Computed values

| Crystal | System | Method | Remark | Result |
|---|---|---|---|---|
| single interstitial Rh atom in a-Hf41Si11N48 | relaxed from the largest voids, mean over sites | PBEsol on r²SCAN geometries | the same calculation in r2SCAN missed its lab check; a learned potential made the glass; single hops understate the barrier to diffusion | barrier of the easiest single hop 1.45 eV; solution energy at the easiest hop's saddle (against bulk Rh) 0.76 eV |
| reaction Ru(tmm)(CO)3(g) + 20/3 [Al(CH3)2Cl]2(g) + 4/3 H2(g) → RuAl2(s) + 14/3 AlH(CH3)2(g) + 20/3 Al(CH3)Cl2(g) + 2 C2H2(g) + 3 CO(g) + 32/3 CH3(g) | tmm: trimethylenemethane | optB88-vdW//rev-vdW-DF2 | this method missed its lab check, putting depositions too far uphill | electronic reaction energy 35.90 eV; reaction free energy with each gas at 1 bar (200 °C) 20.09 eV; reaction free energy with each gas at 1 bar (300 °C) 17.23 eV; reaction free energy with each gas at 1 bar (400 °C) 14.39 eV |
| low-density amorphous InGaZnO4 (4.75 g/cm³) | Zn atom (neighbours O at 1.92, 2.00 and 2.08 Å; H at 1.67 Å; nearest metal Ga at 2.95 Å; 1.67 Å from the defect) at interstitial H (charge -1; as H on metal; nearest metals Zn at 1.7 Å, In at 2.1 Å, Zn at 2.9 Å, In at 2.9 Å and Ga at 3.3 Å) | r²SCAN ΔSCF | not checked against measurements; a learned potential made the glass; usually not the lowest form at this charge; without the cell's charged background, about 0.2 eV higher per unit of positive charge | core-level Zn 2p binding-energy shift (relative to its element's mean in the defect-free film) -0.18 eV |
| adsorbed CH2CHC on Ru(10-15) | - | rev-vdW-DF2 | - | net Bader charge on the adsorbate -0.73 e; work function change on adsorption (one adsorbate per 1.35 nm²) -0.24 eV; highest harmonic wavenumber of the adsorbate 3035 cm-1 |
| the reaction BH* → B* + H* on Ir(211) precovered with 14.6 F per nm² | 1.09 nm² cell | harmonic transition-state theory on rev-vdW-DF2 | this method missed its lab check on clean surfaces' barriers; the layer rearranges into a higher form than its reference, and a lower one may exist; an adsorbed state may be short-lived; the layer has a lower arrangement that the search missed; the layer rearranges into a lower form than its reference; the products may have a lower form, or attract | log10 of the backward rate constant in s⁻¹ (300 °C, per site at unit coverages) 13.1 |
| a 5-atom Mo cluster on graphene | unreacted with the surface | rev-vdW-DF2 | the same calculation in r2SCAN+rVV10 missed its lab check; the program warned about an electronic state | energy of the heaped or upright form less the flat-lying form -1.76 eV |
| the asymmetric 48.2° grain boundary (5 -7 1)/(-1 -1 1) (Σ15) in fcc Cu | - | PBEsol | not checked against measurements | grain boundary energy 0.9 J/m² |
| gas-phase reaction SiH3(iBu) → SiH2 + isobutane | - | PBE0-D3(BJ) | the same calculation in ωB97M-V missed its lab check | activation enthalpy at 298 K (one step) 277.7 kJ/mol; activation entropy at 298 K and 1 bar (one step) 4 J/(mol K) |